First-principles data

K substituting for Pb at the head-to-tail 90° (101) domain wall in tetragonal PbTiO₃, charge state -1, defect at fractional coordinates (0, 0, 0) of the nonpolar parent cell, one defect per 89 Å² of domain wall
functional: r2SCAN+rVV10
remark: not checked against measurements; a lower bound
domain-wall motion barrier without the defect, for the same wall area: 0.043 eV

Al_Hf–V_O pair at the 180° (100) DW in polar o-phase HfO₂ (Pca2_1), with the tetragonal pattern reversed and the polar layers in register, charge +1, defect at (0, 0, 0) and (-0.25, -0.25, -0.25) of the non-polar parent's cell, 3-fold O site, one defect per 51 Å² of wall, wall moving with oxygen crossing the cation plane
functional: r2SCAN on r2SCAN+rVV10 geometries
remark: not checked against measurements
domain-wall motion barrier without the defect, for the same wall area: 0.090 eV

a vacancy of O at the 180° domain wall on (010) in polar orthorhombic (Pca21) HfO2, with the tetragonal pattern kept and the polar layers in register, charge +2, defect at (0.25, 0.75, 0.25) of the non-polar parent's cell, 3-fold O site, one defect per 106 Å² of wall, wall moving with oxygen staying in its cation tetrahedron
functional: LDA on r2SCAN+rVV10 geometries
remark: not checked against measurements
domain-wall motion barrier without the defect, for the same wall area: 0.377 eV

Y_Hf–V_O pair at the 180° (010) DW in polar o-phase Hf₀.₅Zr₀.₅O₂ (Pca2_1), X2^- mode changes sign across the DW, polar layers unshifted (locally Pbca), [001] layered cation ordering, q = +1, pair at (0, 0, 0) and (-0.25, -0.25, 0.25) in the nonpolar reference cell, O_3c site, 1 pair/53 Å² of DW, DW motion by O shifts across the cation plane
functional: r2SCAN+rVV10
remark: not checked against measurements
domain-wall motion barrier without the defect, for the same wall area: 0.743 eV

substitutional Al on the Ti site at the 180° domain wall lying in the (100) plane of tetragonal BaTiO₃, pseudomorphic to SrTiO₃, q = -1, defect coordinates (0.5, 0.5, 0.5) referred to the non-polar parent structure, defect coverage of one per 65 Å² of wall, planar wall displacement
functional: LDA on r2SCAN+rVV10 geometries
remark: not checked against measurements; may not be converged with the cell's length
domain-wall motion barrier without the defect, for the same wall area: 0.350 eV

interstitial proton bonded to nitrogen at a (112̄0)-oriented 180° domain wall of wurtzite AlN, armchair polarity-inversion boundary, defect charge +1, one per 107 Å² of interface, migration without kinks or bulging
functional: HSE06 on r2SCAN+rVV10 geometries
remark: not checked against measurements
domain-wall motion barrier without the defect, for the same wall area: 2.017 eV

hydrogen ion (proton) bound to O at the 180° ferroelectric domain wall on (010) in polar orthorhombic (Pca2₁) ZrO₂, same tetragonal distortion in both domains, no polar-layer offset, q = +1, defect at nonpolar parent coordinates (0.25, 0.75, 0.25), 3-coordinate O site, 54 Å² of DW per defect, DW motion without O leaving its cation tetrahedron
functional: HSE06 on r2SCAN+rVV10 geometries
remark: not checked against measurements
domain-wall motion barrier without the defect, for the same wall area: 0.041 eV

Mg in place of Ti paired with a vacancy of O at the 180° domain wall on (100) in tetragonal BaTiO3, with a and b clamped to SrTiO3, charge 0, defect at (0.5, 0.5, 0.5) and (0.5, 0.5, 0) of the non-polar parent's cell, one defect per 65 Å² of wall, wall moving held flat
functional: r2SCAN on r2SCAN+rVV10 geometries
remark: not checked against measurements
domain-wall motion barrier without the defect, for the same wall area: 0.312 eV

F-for-O substitution at a (112̄0)-plane 180° domain wall in the R3c phase of LiNbO₃, Y wall, q = +1, defect at rhombohedral fractional coordinates (0.875, 0.25, 0.625) of the non-polar parent, wall area per defect 82 Å²
functional: HSE06 on r2SCAN+rVV10 geometries
remark: not checked against measurements
domain-wall motion barrier without the defect, for the same wall area: 0.219 eV

Sc_Al + O_N complex at the (101̄0)-plane 180° domain wall in wurtzite AlN, IDB*-type inversion domain wall (zigzag), defect in the +1 charge state at (0.333, 0.667, 0) and (-0.333, 0.333, 0) of the non-polar reference cell, areal defect density 1/185 Å⁻², flat-wall migration
functional: LDA on r2SCAN+rVV10 geometries
remark: not checked against measurements
domain-wall motion barrier without the defect, for the same wall area: 5.791 eV

Al_Hf–V_O pair at the 180° (010) DW in polar o-phase Hf₀.₅Zr₀.₅O₂ (Pca2_1), tetragonal distortion pattern retained, polar layers in registry, alternating cation planes along [001], q = +1, defect pair at fractional coordinates (0, 0, 0) and (0.25, -0.25, 0.25) of the nonpolar parent, 3-coordinate O site, 53 Å² of wall per pair, wall migration without oxygen leaving its cation tetrahedron
functional: HSE06 on r2SCAN+rVV10 geometries
remark: not checked against measurements
domain-wall motion barrier without the defect, for the same wall area: 0.145 eV

substitutional Y atom occupying the Hf site at the (011) wall between head-to-tail 90° domains in polar orthorhombic HfO₂ (Pca21), twinning operation (a,c,b) with b and c exchanged, wall area per defect 74 Å², defect charge state -1, at (x, y, z) = (0.5, 0.5, 0) in the nonpolar parent cell, oxygen not exiting its cation tetrahedron during wall migration
functional: LDA on r2SCAN+rVV10 geometries
remark: not checked against measurements
domain-wall motion barrier without the defect, for the same wall area: 0.088 eV

Al in place of Zr at the 180° domain wall on (010) in polar orthorhombic (Pca21) ZrO2, with the tetragonal pattern reversed and the polar layers in register, which is locally Pbca, charge -1, defect at (0, 0, 0) of the non-polar parent's cell, one defect per 54 Å² of wall, wall moving with oxygen crossing the cation plane
functional: HSE06 on r2SCAN+rVV10 geometries
remark: not checked against measurements
domain-wall motion barrier without the defect, for the same wall area: 0.768 eV

W in place of Nb at the 180° domain wall on (11-20) in R3c LiNbO3, the Y wall, charge +1, defect at (0, 0, 0) of the non-polar parent's rhombohedral cell, one defect per 82 Å² of wall
functional: PBEsol on r2SCAN+rVV10 geometries
remark: not checked against measurements
domain-wall motion barrier without the defect, for the same wall area: 0.172 eV

Y in place of Zr paired with a vacancy of O at the 180° domain wall on (100) in polar orthorhombic (Pca21) ZrO2, with the tetragonal pattern reversed and the polar layers in register, charge +1, defect at (0, 0, 0) and (-0.25, -0.25, 0.25) of the non-polar parent's cell, 3-fold O site, one defect per 51 Å² of wall, wall moving with oxygen crossing the cation plane
functional: HSE06 on r2SCAN+rVV10 geometries
remark: not checked against measurements
domain-wall motion barrier without the defect, for the same wall area: 0.079 eV

wurtzite ZnO with an oxygen vacancy at a 180° domain wall on the (101̄0) plane, zigzag inversion domain wall IDB*, defect charge +2, one defect in every 201 Å² of wall plane, wall held planar throughout its motion
functional: HSE06 on r2SCAN+rVV10 geometries
remark: not checked against measurements
domain-wall motion barrier without the defect, for the same wall area: 2.872 eV

La_Hf–V_O defect pair at a 90° head-to-tail domain wall on the (011) plane of ferroelectric HfO₂ (Pca21), a twin that exchanges b and c, by the operation (a,c,b), charge +1, defect at (0, 0, 0) and (0.25, -0.25, -0.25) of the non-polar parent's cell, 3-fold O site, one defect per 74 Å² of wall, wall moving with oxygen staying in its cation tetrahedron
functional: HSE06 on r2SCAN+rVV10 geometries
remark: not checked against measurements
domain-wall motion barrier without the defect, for the same wall area: 0.060 eV

Sc substituting for Hf at the 180° domain wall on (100) in ferroelectric orthorhombic (Pca2_1) HfO₂, with the tetragonal pattern reversed and the polar layers in register, charge -1, defect at (0, 0, 0) of the non-polar parent's cell, one defect per 51 Å² of wall, wall moving with oxygen crossing the cation plane
functional: HSE06 on r2SCAN+rVV10 geometries
remark: not checked against measurements
domain-wall motion barrier without the defect, for the same wall area: 0.097 eV

La in place of Hf paired with a vacancy of O at the 180° domain wall on (010) in polar orthorhombic (Pca21) Hf0.5Zr0.5O2, with the tetragonal pattern kept and the polar layers in register, cations ordered in planes that alternate along c, charge +1, defect at (0, 0, 0) and (0.25, -0.25, -0.25) of the non-polar parent's cell, 3-fold O site, one defect per 53 Å² of wall, wall moving with oxygen staying in its cation tetrahedron
functional: r2SCAN on r2SCAN+rVV10 geometries
remark: not checked against measurements
domain-wall motion barrier without the defect, for the same wall area: 0.158 eV

Fe in place of Ti paired with a vacancy of O at the 180° domain wall on (100) in tetragonal PbTiO3, with a and b clamped to SrTiO3, charge +1, defect at (0.5, 0.5, 0.5) and (0, 0.5, 0.5) of the non-polar parent's cell, one defect per 65 Å² of wall, wall moving held flat
functional: PBEsol on r2SCAN+rVV10 geometries
remark: not checked against measurements
domain-wall motion barrier without the defect, for the same wall area: 0.317 eV

substitutional Gd atom occupying the Hf site at the (011) wall between head-to-tail 90° domains in polar orthorhombic HfO₂ (Pca21), twinning operation (a,c,b) with b and c exchanged, wall area per defect 74 Å², defect charge state -1, at (x, y, z) = (0, 0, 0) in the nonpolar parent cell, oxygen not exiting its cation tetrahedron during wall migration
functional: PBEsol on r2SCAN+rVV10 geometries
remark: not checked against measurements
domain-wall motion barrier without the defect, for the same wall area: 0.079 eV

Cd in place of Al at the 180° domain wall on (10-10) in wurtzite AlN, the zigzag inversion boundary IDB*, charge -1, one defect per 93 Å² of wall, wall moving held flat
functional: PBEsol on r2SCAN+rVV10 geometries
remark: not checked against measurements
domain-wall motion barrier without the defect, for the same wall area: 2.868 eV

Si substituting for Hf at the 180° domain wall on (100) in ferroelectric orthorhombic (Pca2_1) HfO₂, tetragonal motif maintained across the boundary, polar layers not offset, defect with charge 0 at (0, 0, 0) in the paraelectric parent cell, 51 Å² of boundary per defect, boundary motion via O ions shifting inside their own cation tetrahedra
functional: LDA on r2SCAN+rVV10 geometries
remark: not checked against measurements; depends on the cell's width
domain-wall motion barrier without the defect, for the same wall area: 0.316 eV

Zr substituting for Hf at the 180° domain wall on (100) in ferroelectric orthorhombic (Pca2_1) HfO₂, tetragonal motif maintained across the boundary, polar layers not offset, defect with charge 0 at (0, 0, 0) in the paraelectric parent cell, 51 Å² of boundary per defect, boundary motion via O ions shifting inside their own cation tetrahedra
functional: r2SCAN on r2SCAN+rVV10 geometries
remark: not checked against measurements; depends on the cell's width
domain-wall motion barrier without the defect, for the same wall area: 0.321 eV

N substituting for O at the 180° domain wall on (010) in ferroelectric orthorhombic (Pca2_1) Hf₀.₅Zr₀.₅O₂, cations ordered in alternating (001) layers, wall conserving the tetragonal pattern and polar-layer registry, q = -1 defect on a 3-coordinate O site, (0.25, 0.75, 0.25) in the paraelectric parent cell, one per 53 Å² of wall, switching path with O inside its cation tetrahedron throughout
functional: r2SCAN on r2SCAN+rVV10 geometries
remark: not checked against measurements
domain-wall motion barrier without the defect, for the same wall area: 0.158 eV

S dopant on the N sublattice at the (112̄0)-plane 180° domain wall in wurtzite AlN, armchair polarity-inversion boundary, defect charge +1, one per 107 Å² of interface, migration without kinks or bulging
functional: HSE06 on r2SCAN+rVV10 geometries
remark: not checked against measurements
domain-wall motion barrier without the defect, for the same wall area: 2.017 eV

Sc_Al + V_N complex at the (112̄0)-plane 180° domain wall in wurtzite AlN, armchair inversion domain boundary, charge state +1, defect pair at (0.333, 0.667, 0) and (0.333, 0.667, -0.5) in the nonpolar parent cell, wall area 107 Å² per pair, wall kept planar during motion
functional: LDA on r2SCAN+rVV10 geometries
remark: not checked against measurements
domain-wall motion barrier without the defect, for the same wall area: 1.946 eV

a vacancy of Al paired with O in place of N at the 180° domain wall on (10-10) in wurtzite AlN, the zigzag inversion boundary IDB*, charge -2, defect at (0.333, 0.667, 0) and (0.333, 0.667, -0.5) of the non-polar parent's cell, one defect per 93 Å² of wall, wall moving held flat
functional: LDA on r2SCAN+rVV10 geometries
remark: not checked against measurements
domain-wall motion barrier without the defect, for the same wall area: 2.976 eV

Si substituting for Hf at the 180° domain wall on (010) in ferroelectric orthorhombic (Pca2_1) Hf₀.₅Zr₀.₅O₂, wall preserving the tetragonal pattern and polar-layer registry, alternating cation layers stacked along c, defect of charge 0 at (0, 0, 0) in the nonpolar parent cell, one per 53 Å² of wall, oxygen shifting only within its metal tetrahedron as the wall advances
functional: r2SCAN+rVV10
remark: not checked against measurements
domain-wall motion barrier without the defect, for the same wall area: 0.141 eV

Mg dopant on the Al sublattice at the (213̄0)-plane 180° domain wall in wurtzite AlN, kinked IDB*, kink spacing 2½ cells, migrating by kink motion, charge state -1, one defect per 123 Å² of wall
functional: r2SCAN+rVV10
remark: not checked against measurements
domain-wall motion barrier without the defect, for the same wall area: 1.518 eV

B_Al + O_N complex at the (101̄0)-plane 180° domain wall in wurtzite AlN, IDB*-type inversion domain wall (zigzag), defect in the +1 charge state at (0.333, 0.667, 0) and (-0.333, 0.333, 0) of the non-polar reference cell, areal defect density 1/93 Å⁻², flat-wall migration
functional: LDA on r2SCAN+rVV10 geometries
remark: not checked against measurements
domain-wall motion barrier without the defect, for the same wall area: 2.976 eV

H substituting for O at the 180° domain wall on (010) in ferroelectric orthorhombic (Pca2_1) HfO₂, Pbca-type wall (tetragonal X2⁻ mode changes sign, polar layers in register), net charge +1, defect at fractional position (0.25, 0.25, 0.25) of the nonpolar parent, O site with CN = 4, wall area 53 Å² per defect, wall migration by the shift-across path (O crosses the cation plane)
functional: PBEsol on r2SCAN+rVV10 geometries
remark: not checked against measurements
domain-wall motion barrier without the defect, for the same wall area: 0.806 eV